Simulation summary

Q: What does LDA give for the CoPt$_5$ (010) surface (Cmmm, orthorhombic) (17.4 Å film)?
A: The total magnetic moment per atom is 0.52 μB per atom.

Q: What does HSE give for neutral V$_{Si}$ in La$_2$Co$_2$Si (R$\bar{3}$m, rhombohedral) (35-atom cell)?
A: The N(E) within ~0.4 eV of E$_F$ is 0.745 states/eV per atom.